Computed values

We ran r²SCAN+rVV10 shifted to the HSE06 gap on C₁₄H₁₇NO₂S₃ (space group P-1) and found that its index of refraction at 41° to the a-axis for a wavelength of 589 nm is 1.71, its refractive index for 589 nm light polarised at an angle of 14° to the b-axis is 1.83 and its refractive index n for 589 nm light polarised at 36° to the c axis is 1.97.